SrPtZnAl2 in I4mm / HSEsol / bulk modulus 74 GPa
Mo2SnPb3 in Fmm2 / PBEsol / bulk modulus 113 GPa
Ta2WSiC4 in P3m1 / HSE06 / bulk modulus 234 GPa
Ga2CO in P-4m2 / PET-OMat-S (machine-learned potential) / bulk modulus 132 GPa
MnVF6 in R-3 / PET-OMat-S (machine-learned potential) / bulk modulus 12 GPa
ZrIrPtAu in Pmmm / PBEsol / bulk modulus 239 GPa
ZnWF6 in P312 / PBEsol / bulk modulus 57 GPa
In3AlP3Bi in R3m / PET-OMAD-S (machine-learned potential) / bulk modulus 57 GPa
Y2W2S9 in P-1 / PBEsol / bulk modulus 49 GPa
YAuZnAl2 in I4mm / MACE-MPA-0 (machine-learned potential) / bulk modulus 92 GPa
TiZr3S5Se3 in P3m1 / r2SCAN+rVV10 / bulk modulus 36 GPa
InAl2AsP2 in P3m1 / PBEsol / bulk modulus 75 GPa
V3Mo3Al2C4 in P-3m1 / PBEsol / bulk modulus 217 GPa
ScZrCoZn in P4mm / PBEsol / bulk modulus 111 GPa
Ti3VC3N in R3m / PET-OMat-S (machine-learned potential) / bulk modulus 259 GPa
NiAgAl in Cmcm / r2SCAN (remark: doubtful: it relaxed to a cell whose proportions differ from the given one's by over 8%) / bulk modulus 95 GPa